DFT results

Calculations on CH3* on Ir(211) at an EtCp precoverage of 1.6 nm⁻² (simulation cell of 1.82 nm² in the surface plane) with rev-vdW-DF2 (remark: this method missed its lab check on clean surfaces; the clean surface's cell may differ in width) yield a change in adsorption energy relative to the clean surface (positive = weaker binding) of 0.11 eV. Calculations on COOH adsorbed on Ru(10-15) precovered with 1.2 dmbd per nm² (1.69 nm² cell, dmbd: 2,3-dimethylbutadiene) with RPBE//rev-vdW-DF2 (remark: the same calculation in rev-vdW-DF2 missed its lab check on clean surfaces; the clean surface's cell may differ in width) yield a change in adsorption energy relative to the clean surface (positive = weaker binding) of 0.04 eV.